First-principles data

- AgGa2S3Br in Cm: PBEsol average volume per atom 23.1 Å^3/atom
- SnPbO2 in P4mm, 1 + 1 superlattice: HSE12s calculated band gap 0.99 eV